First-principles data

RbK₃S₂ [Pn3̄m] / r²SCAN / theoretical band gap 2.54 eV
TaCI [Pmmn] / HSE / theoretical band gap 0.00 eV